Formula; Symmetry; Case; Functional; Substitutional energy [eV]
Ba3SrNb2O9; No. 164; niobium-site copper, 1/4 substitution; DFT (r2SCAN); 11.43
Ga2S2Se; No. 109; gallium-site mercury, 1/12 substitution; DFT (r2SCAN); 2.57